Calculated properties

DFT-PBEsol predicts that Ag6ZnGa in Fm-3m, No. 225 has a net spin moment of 0.00 Bohr magnetons per atom. DFT (r2SCAN) gives lutetium oxide chloride in P4/nmm, No. 129 a high-frequency dielectric constant ε∞ of 3.79, a wavenumber of the lowest optical phonon at the Γ point of 77 cm^-1, an ω_max(Γ) with LO–TO splitting of 608 cm^-1 and a minimum principal static dielectric constant εs,min of 6.78. r²SCAN+rVV10 gives Pb4OSe3 in P2_1/m, No. 11 a cell volume per atom of 27.4 A^3/atom. DD-r²SCANH with spin-orbit coupling predicts that NaNbN2 in Pna2_1, No. 33 has a smallest vertical gap relative to the band gap Eg, both from DD-r2SCANH of 0.28 eV. DFT (r2SCAN) predicts that SrAu5 in P6/mmm, No. 191 has a formation energy of -0.48 eV per atom. DFT-PBEsol predicts that Si3P5 in Pm-3m, No. 221 has a density of 3.35 g/cm³ and a DOS at the Fermi level of 0.32 per eV per atom. r²SCAN+U+rVV10 predicts that W2O5Cl2 in Cmm2, No. 35 (gap: own, wavelength: 589, thickness: 500) has a birefringence at 589 nm of 1.636. r²SCAN+rVV10 with independent particles and HSE06's gap, where absorption reaches 1 per μm predicts that KCuZrSe3 in Cmcm, No. 63 has an absorption onset (α = 1 μm⁻¹) of 1.04 eV.